Calculated properties

Y3PdIn5 in P-62m, +1.5% uniaxial strain along [1-100], other dimensions held; r2SCAN+SOC; density of states within about 0.2 eV of the Fermi energy: 0.300 states/eV per atom; E_strain: 2.126 meV/atom; σ_uniaxial (tensile > 0): 1.842 GPa
MoMg3N4 in C2/m, #12; DFT (PBEsol); calculated minimum direct band gap: 2.092 eV